DFT results

a free-standing (011) film of 8 cation layers cut from polar orthorhombic (Pca21) ZrO2 (polar axis c, with 3 HCl taken up on each face per 38 Å² cell) was studied in r²SCAN+rVV10 (remark: not checked against measurements; includes the effect of the field from its faces' net charge; the bare film is only metastable; it may have no barrier to the lower form; only metastable), where its energy change from the bare film (per HCl taken up, negative if favorable) equals -1.606 eV.

Ge on La's site next to Y on La's site in hexagonal La2O3 in P-3m1 (charge -3, atom: Ge with 2 O at 1.99 to 2.09 Å and 1 La at 3.17 Å, part of the defect) was studied in HSE06 ΔSCF on r²SCAN geometries (remark: such values missed their lab check), where its core-level Ge 2p binding-energy shift (relative to Ge on La's site at charge +1) equals -2.98 eV.